Calculated properties

[r2SCAN+rVV10] clean TiN(100), reaction [C6H5S]* + Mo(CO)6 → [C6H5S]Mo(CO)5* + CO at a full inhibitor layer of benzenethiol (bound by PhSH → C6H5S* + ½ H2; 2.8 per nm²), less one molecule per cell,, surface cell area 1.78 nm² (remark: not checked against measurements; its electronic state is in doubt): activation barrier (from the adsorbed state) = 1.30 eV
[optB88-vdW//r2SCAN+rVV10] Mo(110) (clean surface), reaction HfCp2Me2 → C12H15Hf* + H* (by C-H scission; HfCp2Me2 = bis(cyclopentadienyl)dimethylhafnium), surface cell area 1.12 nm² (remark: r2SCAN+rVV10 missed its lab check on barriers; a lower path may exist; other bonds change too; the adsorbed molecule has a nearly broken bond; the saddle may be that of another motion): activation barrier (from the adsorbed state) = 0.75 eV
[rev-vdW-DF2//r2SCAN+rVV10] a-HfO₂ slab with 6.7 surface OH per nm², tetrakis(dimethylamido)hafnium adsorbed on a full inhibitor layer of CF3C2H4SH (bound by CF3C2H4SH + OH* → C3H4SF3* + H2O; 3.3 per nm²), surface cell area 1.19 nm² (remark: not checked against measurements; one patch of a glass that a learned potential made): molecular adsorption energy (negative if bound) = -0.69 eV
[transition-state theory on optB88-vdW//r2SCAN+rVV10] bare Cu(110), reaction MoO2Cl2 → MoO2Cl* + Cl* at a full inhibitor layer of (dimethylamino)trimethylsilane (bound by SiMe3(NMe2) → SiC5H14N* + ½ H2; 1.9 per nm²), 1.08 nm² cell, gas at 10 Pa (remark: not checked against measurements; from a constrained structure, not a true saddle; the top may be a constrained point on the way into the layer; with estimated vibrations): Arrhenius activation energy of the reaction from the adsorbed state (400 °C) = 1.62 eV, log10 of the rate constant of the reaction from the adsorbed state in s⁻¹ (400 °C) = 1.5, log10 of the reverse rate constant in s⁻¹ (400 °C) = 1.1, log10 of the forward rate per site in s⁻¹, ignoring the reverse reaction (400 °C) = -1.1
[transition-state theory on optB88-vdW//r2SCAN+rVV10] wurtzite CoO(0001) with 5.7 bridging OH per nm² (a model of cobalt's native oxide), reaction O-H* + Ru(tmm)(CO)3 → O-Ru(CO)3(tmm·H)* (Ru(tmm)(CO)3 = tricarbonyl(trimethylenemethane)ruthenium) at a full inhibitor layer of butylphosphonic acid (bound by BuPO3H2 → PC4H10O3* + H*; 2.8 per nm²), less one molecule per cell,, 1.40 nm² cell, gas at 10 Pa (remark: not checked against measurements; the reference layer relaxed to a lower form; this method nearly closes the oxide's gap; with estimated vibrations): Arrhenius activation energy of the reaction from the adsorbed state (250 °C) = 1.38 eV, log10 of the rate constant of the reaction from the adsorbed state in s⁻¹ (250 °C) = -0.4, log10 of the reverse rate constant in s⁻¹ (250 °C) = 2.9, log10 of the forward rate per site in s⁻¹, ignoring the reverse reaction (250 °C) = -3.3
[RPBE//r2SCAN+rVV10] bare cubic TaN(100), distorted, pyridine adsorbed, surface cell area 1.54 nm² (remark: not checked against measurements; a structure isn't fully relaxed; its electronic state is in doubt; the ideal slab's distortion is peculiar to this cell): molecular adsorption energy (negative if bound) = -0.58 eV
[optB88-vdW//r2SCAN+rVV10] Ru(0001) (clean surface), reaction CoCp(CO)2 → Co(C5H5)(CO)* + CO* (CoCp(CO)2 = dicarbonyl(cyclopentadienyl)cobalt) at a full inhibitor layer of acetic acid (bound by AcOH → C2H3O2* + ½ H2; 7.6 per nm²), surface cell area 1.57 nm² (remark: not checked against measurements; from a constrained structure, not a true saddle; its electronic state is in doubt; the inhibitors move aside, over an unknown barrier): transition-state energy (relative to the separated reactants) = 6.11 eV, activation barrier (from the adsorbed state) = 6.68 eV
[rev-vdW-DF2//r2SCAN+rVV10] fluorine-functionalized amorphous Al₂O₃ at a coverage of 7.2 F/nm², reaction [C6H7N]* + MoCl5 → [C6H7N]·MoCl5 at a full inhibitor layer of aniline (bound by aniline → aniline*; 0.9 per nm²), surface cell area 1.11 nm² (remark: not checked against measurements; one patch of a glass that a learned potential made; the slab has a lower form): transition-state energy (relative to the separated reactants) = 0.32 eV, activation barrier (from the adsorbed state) = 1.12 eV, reaction energy (from the separated reactants to the adsorbed products) = -0.40 eV, reaction energy (from the separated reactants to the separated products) = 0.93 eV